First-principles data

r2SCAN+rVV10 with HSE06 band edges predicts that interstitial Se in Ra2SrSe3 (P-3m1) (in the growth that favours it most) (remark: further charges may be stable) has a formation energy with the Fermi level at midgap of 1.40 eV.

DFT-r2SCAN gives a substitutionally disordered alloy of Cu2Cd0.75Mn0.25SiSe4 (Pmn2_1, #31) a ΔE_mix of 0.6 meV atom⁻¹, a regular solution parameter Ω of 0.027 eV per shared site, a total spin moment per atom of 0.00 Bohr magnetons per atom, a density ρ of 5.31 g/cm3 and an excess volume over the linear Vegard interpolation between end members of 0.0 %.

r2SCAN+rVV10 gives the (111) surface of rocksalt EuS (outermost layer half a plane of Eu, subsurface S) a scalar surface stress ½ Tr f (positive if tensile) of -0.3 N/m.

DFT-HSE06 predicts that the (Li(i)–Cu(Zn)) defect complex in ZnO (zinc oxide) has a binding energy Eb ((Cu(Zn)-Li(i))^+ formed from Cu(Zn)^0 + Li(i)^+, > 0 is attractive) of 0.16 eV and a binding energy Eb ((Cu(Zn)-Li(i))^0 formed from Cu(Zn)^0 + Li(i)^+ + e⁻, > 0 is attractive) of 1.06 eV.